Computed values

When orthorhombic Fe2 S2 Tl1 (space group Cmcm) is calculated with r2SCAN, the distance to the next valence band of its spin is 0.58 eV. We ran r2SCAN on monoclinic C1 La6 Zn2 (space group P21/c) and found that its volume is 30 Å³ per atom.